Simulation summary

At the r2SCAN ΔSCF on r2SCAN+rVV10 geometries level, an I atom (bonded to Ti; one of 4 alike) of gaseous titanium tetraiodide (TiI4) (single molecule in vacuum) shows an I 3d5/2 binding energy (referenced to the vacuum level, calibrated to one measured line) of 626.15 eV, an I 3d5/2 binding energy minus that of I bonded to H in gaseous HI of -1.41 eV, an I 3d5/2 BE shift, initial-state part (reference: I bonded to H in gas-phase HI) of 0.05 eV and a screening term in ΔE_B(I 3d5/2) relative to H-bound I in HI(g) of -1.46 eV.
At the PBEsol ΔSCF on r2SCAN geometries level, an Al atom (bonded to 8 Ti at 2.66 to 2.78 Å and 1 La at 3.31 Å; bonded to the added La; 0.4 Å into the electrode from the electrode's outer plane) at La on Hf's site (2.8 Å into the monoclinic HfO2(001) from the electrode's outer plane) in a stack of monoclinic HfO2(001) slab confined between the (001) faces of two Ti3AlC electrodes (remark: atoms' shifts narrowly missed their lab check; one small model of the interface; the stack's own moments are left out; the frozen core made Al's shifts 12% off in test molecules) shows a shift in the aluminum 2p binding energy from its average in the interior of the electrode in the structure without the defect of -0.59 eV, an initial-state Al 2p CLS vs. the mean electrode-interior line without the defect of -0.45 eV and a final-state shift ΔE_final(Al 2p) from the defect-free electrode-interior average of -0.14 eV.
According to rev-vdW-DF2, the surface reaction CHC(CH)N(a) → CHCCH(a) + N(a) on the Si termination of CoSi2(111) in the presence of 16.1 preadsorbed Si atoms per nm² (lateral cell area: 1.12 nm²) has a stretched C-N bond length in the TS geometry (bond breaking) of 1.89 Å, a magnitude of the imaginary vibrational wavenumber at the saddle point, slab kept rigid of 608 cm^-1, a net QTAIM charge on the adsorbate in the transition state of -3.27 e and a change in forward activation energy on including zero-point energy of -0.07 eV.
At the r2SCAN on r2SCAN+rVV10 geometries level, one HF molecule in Si30C10O55H30 model of organosilicate glass (SiCOH) with a methyl-to-silicon ratio of 1:3 (at the bottleneck of one simulation cell, centered 1.54 Å from the nearest atom of the unperturbed glass, shortest guest–host contact H···O 2.21 Å) (remark: not checked against measurements; the glass is a bond-switching model) shows an activation energy for permeation, from the gas phase to the top of the easiest path through the glass of 0.03 eV and a migration barrier from the lowest-energy site to the highest saddle point on the most favorable path through the glass of 0.42 eV.
According to r2SCAN with semicore states, an O atom (bonded to 4 Zn at 1.91 to 2.04 Å) in amorphous oxide of In and Zn in the atomic ratio 1:3 (pristine, quenched model 1) (remark: such values missed their lab check; a learned potential made the glass; the sign means little, as η is near 1) has a NQCC C_Q for ¹⁷O of 2.05 MHz.
According to rev-vdW-DF2, solid SbCl5 (molecular crystal, space group C2221) (remark: this method missed its lab check on differences between like compounds) has a ZPE correction to the sublimation energy of -1.1 kJ/mol.
At the transition-state theory on ωB97M-V//r2SCAN+rVV10 level, pentakis(dimethylamido)tantalum adsorbed on amorphous Si3N4 with 4.3×10¹⁴ cm⁻² NH2 and 4.3×10¹⁴ cm⁻² NH (lateral cell area 1.16 nm², under 10 Pa of gas) (remark: not checked against measurements; one patch of a glass that a learned potential made; the slab has a lower form) shows a log10 θ_eq of the intact molecule at 250 °C, neglecting reactions of -4.4.
According to HSE06, a carbon interstitial defect (C_{i}) in alpha-alumina [R-3c, No. 167] (charge +3, spin 1/2, about C1 symmetry, nucleus: O with 1 C at 1.38 Å and 3 Al at 1.98 to 2.17 Å, 1.38 Å from the atom with the most spin) (remark: a lower, rearranged state exists) has a principal component of A(¹⁷O) with the smallest absolute value of -7.84 MHz, an intermediate-magnitude principal value of the ¹⁷O hyperfine tensor of -9.63 MHz, a ¹⁷O principal hyperfine coupling constant (largest in magnitude) of -45.8 MHz and an A_iso^core(¹⁷O) of 7.67 MHz.
According to r2SCAN+rVV10, a top Ga atom (originally bonded to 3 F and 2 O) carrying 2 SCH3 (the surface has 2 F fewer) on fluorinated β-Ga2O3(010), with 11.6 F per nm² (1.37 nm² cell) (remark: a state may be metastable; the surface is metastable, as it has a lower form) has a Ga Bader charge of 1.88 e, a total ligand charge by Bader partitioning of -0.60 e, a Δz of the Ga atom (positive outward) of 0.16 Å, a length of the shortest bond between Ga and a surface atom of 1.87 Å and a number of surface atoms still bonded to the Ga atom of 4.
According to transition-state theory with Eckart tunneling on PW6B95-D3(BJ)//ωB97X-D3(BJ), the gas-phase reaction SiH2Cl2 + HCl → SiHCl3 + H2 (remark: the same calculation in ωB97M-V missed its lab check on rates) has a common logarithm of the high-pressure limiting rate coefficient in cm³ molecule⁻¹ s⁻¹ at 100 °C of -33.4, a common logarithm of the high-pressure limiting rate coefficient in cm³ molecule⁻¹ s⁻¹ at 200 °C of -29.0, a common logarithm of the high-pressure limiting rate coefficient in cm³ molecule⁻¹ s⁻¹ at 300 °C of -26.1 and a common logarithm of the high-pressure limiting rate coefficient in cm³ molecule⁻¹ s⁻¹ at 400 °C of -24.1.
At the HSE06 level, an N vacancy near the interface of Si3N4 on the polar faces of GaN (5.5 Å into the amorphous Si3N4 from interface 1, the Ga face, (0001), of GaN against Si3N4, at a site bonded to 3 Si) (remark: one site in one model; a metastable level; includes a wider rearrangement of the stack; the defect moves or rebonds away from this site; not converged with the cell's size; this method missed its lab check; includes rebonding) shows an ε_vert(0→-1) − E_VBM(GaN) of 2.94 eV, an E_rel (q: 0 → -1, after the vertical transition) of 1.24 eV, an ε_vert(-1→0) − E_VBM(GaN) of 1.18 eV, an E_rel (q: -1 → 0, after the vertical transition) of 0.53 eV and a configuration coordinate displacement ΔQ for the 0/-1 transition of 19.2 amu^½ Å.
According to PBE0-D3(BJ) on r2SCAN+rVV10 geometries, the reaction Si-C + H2O → Si-OH + H-C of one molecule with one Si-C bond in H-free amorphous silicon oxycarbide with 9 at.% C (Si42C10O64 model) (at one bond of length 2.05 Å chosen for a low saddle-point energy, nearest neighbours 2 O and 2 C for the attacked Si and 4 Si for the leaving C (at 100°, 101° and 113° relative to the bond)) (remark: barely checked against measurements; the glass is a bond-switching model; probably about 0.2 eV too low, to judge by coupled cluster on molecules) has a transition-state energy relative to the gas-phase molecule and pristine glass of 0.40 eV and an activation energy E_a from the lowest-energy pre-reaction state at the bond of 0.76 eV.